Computed values

r²SCAN+rVV10 gives triclinic C8H10N4NiO6S2 [P-1] a hole effective mass mh* at 3° from [001] of 1.2 mₑ, a mh* at 17° from [110] of 2.1 mₑ and a mh* at 8° from [1−10] of 8.3 mₑ.
DFT-r2SCAN predicts that orthorhombic LaInO3 [Imma] has an effective mass of electrons of 0.46 mₑ.
DFT-r2SCAN gives tetragonal Mg3Ag5 [P4/mmm] a bare Drude plasma energy of 7.69 eV, a lowest of the three principal unscreened plasma energies of 7.21 eV, a lowest plasmon energy ħω_pl of 7.57 eV, a −ε′/ε″ (633 nm) of 2.9, a solar energy absorption of an opaque layer of 15 % and a daylight transmittance of a 10 nm film of 44 %.
r²SCAN shifted to the HSE06 gap predicts that NaCa2LaS4 [P2/m] has a theoretical absorption onset relative to the band gap of 0.95 eV, a lowest photon energy with direct absorption coefficient α_dir ≥ 10 μm⁻¹ of 3.80 eV, an optical absorption coefficient for vertical transitions at a wavelength of 589 nm of 0.00 per μm and a limiting efficiency of a 0.5-micrometre-thick solar cell based on the direct absorption spectrum of 1.6 %.